Simulation summary

compound; system; theory; remark; result
a-InGaZnO (In:Ga:Zn = 5:1:6); "O atom (bonded to 2 In and 2 Zn; 3.48 Å from the defect) at interstitial H (charge -1; as a hydroxyl; nearest metals Zn at 2.4 Å, Zn at 2.4 Å, Zn at 2.4 Å, Ga at 2.6 Å and In at 2.7 Å)"; LAK on r2SCAN geometries; "such values missed their lab check; a learned potential made the glass; it may ionize in a larger cell; metals trap two of the electrons, and in HSE06 such forms are almost never as stable as charge +1; includes a lasting rearrangement of the glass; the sign means little, as η is near 1"; ¹⁷O quadrupolar coupling constant C_Q -0.81 MHz
reaction Ta(cyclo[CCHCHCHCH])(Cp)* → Ta(Cp)* + cyclo[CCHCHCHCH]* on N-terminated ε-TaN(10-11); -; rev-vdW-DF2; "this method puts whole depositions too far uphill; an adsorbate's ring lies on the surface, and has nearly left its metal"; surface reaction energy ΔE, each adsorbate in its own cell 0.24 eV